First-principles data

According to DFT-PBEsol, a Li_i^0 center in yttrium uranium oxide YUO4 in #141 (24-atom supercell) has a largest displacement of a host atom of 0.133 Å.
At the DFT-PBEsol level, a Ge_Si center (next to 4 Si, 7 Ti and 1 V) in titanium vanadium silicide Ti7VSi8 in #47 (1 out of 16) shows a D(E) averaged from about 0.4 eV below to about 0.4 eV above EF of 0.630 states/eV per atom.
According to rVV10, Hf2SnS6 in P-31m has a lowest optical-branch frequency at the BZ center (negative for an imaginary mode) of 40.33 cm⁻¹.
At the DFT-HSE06 level, intermetallic ZrCuSn in #62 shows a D(E) averaged from about 0.4 eV below to about 0.4 eV above EF of 0.325 states/eV per atom.
According to optB88-vdW, an atomically thin sheet of Mo2ReS4Se2 in #8 (1-layer-thick film) (remark: doubtful: it includes the strain energy of another functional's geometry) has a formation enthalpy of -0.66 eV/atom.
At the r²SCAN+SOC level, a V_Al^0 center in intermetallic NbRh2Al in #123 (32-site supercell, all Δμ = 0 relative to the elemental phases) shows a defect formation enthalpy ΔHf of 3.85 eV.
At the DFT-PBEsol level, the (110) face of half-Heusler NaCdAs (13.8 Å thick film) shows a CBM depth below vacuum of 3.48 eV.
At the DFT-PBEsol level, a C_N center (next to 6 Sc) in scandium indium nitride Sc3InN4 in #221 (12.5% C substitution) shows an a-axis length of 4.542 Å, an average distance from the dopant site to its 6 nearest neighbors of 2.280 Å and a relative change in volume per atom of 1.184 %.
According to TM, intermetallic Sr2Au4Ga3Al in #115 has a D(E) averaged from about 0.4 eV below to about 0.4 eV above EF of 0.450 states/eV per atom.
At the SevenNet-0 (machine-learned potential) level, a Bi_Ca center in calcium lanthanum selenide CaLa2Se4 in #10 (1 out of 4) shows a substitution energy E_sub of 3.62 eV.
At the DFT-HSE06 level, the (110) face of intermetallic FeCoNi4 in #25 (8.0 Å thick film) shows a magnetic moment of 1.41 μ_B/atom.
According to rVV10, the (100) face of Sb2OS2 (antimony oxysulfide) in #36 (5.8 Å thick film) (remark: doubtful: the cells may differ in a second way, such as a distortion that only some of them made, so their differences needn't come from the stated change) has a CBM depth below vacuum of 4.46 eV.
According to optB88-vdW, a Ca_Mg center (site 2 of 3) in intermetallic SrMg9Y2 in #12 (1 out of 27) (remark: doubtful: it includes the strain energy of another functional's geometry) has a substitution energy E_sub of 0.44 eV.
At the SOGGA level, In3Ga2AlP4Sb2 in #8 shows an average volume per atom of 25.3 Å³/atom.
At the DFT-r2SCAN level, the (11-20) face of BaMoSbO6 in #149 (5.4 Å thick film) (remark: doubtful) shows a D(E) averaged from about 0.2 eV below to about 0.2 eV above EF of 0.077 states/eV per atom.
At the MACE-MPA-0 (machine-learned potential) level, a neutral C interstitial in TaIrSi in Pnma (24-atom cell, from the pure elements) shows a defect formation enthalpy ΔHf of 1.78 eV.
At the DFT-r2SCAN level, a thin (110)-oriented layer of tungsten molybdenum germanide WMoGe4 (~9 Å thick, outermost Mo replaced by Ta) shows an E_vac − EF of 4.18 eV.
At the MACE-MPA-0 (machine-learned potential) level, the (100) surface of YRhPO in P4/nmm (11.7 Å film) shows a surface energy σ of 1.03 J m-2.
At the HISS level, the (110) surface of InGa2As3 in C2221 (5.5 Å film) (remark: doubtful: it includes the strain energy of another functional's geometry) shows a surface energy σ of 0.83 J m-2.
At the BEEF-vdW level, a Ge_B center in RbBC4N4 (rubidium tetracyanoborate) in #88 (1 out of 4) shows a net spin magnetisation per cell of 1 μB.
At the DFT-HSE06 level, hexagonal InGaO3 shows a computed largest energy gap near the Fermi level of 3.316 eV and a computed electronic gap between occupied and empty levels of 3.316 eV. In the lab, InGaO3 (β-Ga2O3 type, C2/m) shows a band gap of 3.3 eV (approximate).
At the DFT-PBEsol level, the (110) face of intermetallic RuNi4 in #87 (11.9 Å thick film) shows a D(E) averaged from about 0.2 eV below to about 0.2 eV above EF of 1.699 states/eV per atom.
According to optB88-vdW, Pb substituting for Ga in L12 Fe3Ga in Pm-3m (1 in 8) has a D(E) averaged from about 0.4 eV below to about 0.4 eV above EF of 0.665 states/eV per atom, a spin polarisation in the vicinity of the Fermi level of -35.68 %, a net spin magnetisation per cell of 55.01 μB and a max. atomic spin moment ms of 2.329 μB.
At the DFT-PBEsol level, a Zn_Ga center (4-fold site) in intermetallic YAu2Ga2 in #67 (1 out of 12) shows a substitution energy E_sub of 0.22 eV.